Calculated properties

ZnCuRhBa (R3m) by r2SCAN → EFG V_zz (Cu) 7.23 ×10²¹ V/m², η_Q(Cu) 0.00, Cu quadrupolar coupling constant C_Q (absolute value) 38.4 MHz, highest pure quadrupole resonance frequency of copper 19.2 MHz, EFG V_zz (Zn) 8.94 ×10²¹ V/m², η_Q(Zn) 0.00
Mg2Se3O8 (C2/c) by r2SCAN → EFG V_zz (Mg) -0.39 ×10²¹ V/m², η_Q(Mg) 0.92, Mg quadrupolar coupling constant C_Q (absolute value) 1.88 MHz, highest pure quadrupole resonance frequency of magnesium 0.503 MHz
Fe2HfP2 (I4/mmm) by r2SCAN → EFG V_zz (Hf) -11.3 ×10²¹ V/m², η_Q(Hf) 0.00, Hf quadrupolar coupling constant C_Q (absolute value) 918 MHz, highest pure quadrupole resonance frequency of hafnium 197 MHz, EFG V_zz (Fe) -0.15 ×10²¹ V/m², η_Q(Fe) 0.00
CsAgYBr5 (C2/c) by r2SCAN+rVV10 → EFG V_zz (Y) 2.67 ×10²¹ V/m², η_Q(Y) 0.75